DFT results

compound & space group & system & method & remark & calculated maximum gap around the Fermi energy [eV] & calculated highest occupied to lowest unoccupied eigenvalue gap [eV] & experiment \\
\hline
galena (PbS) & Fm-3m & Se substitutional on Pb (Se_Pb), substituted fraction x = 1/16 & GW (G₀W₀@r2SCAN) & doubtful & 0.283 & 0.283 & undoped PbS (Fm-3m): band gap 0.4 eV (298 K) \\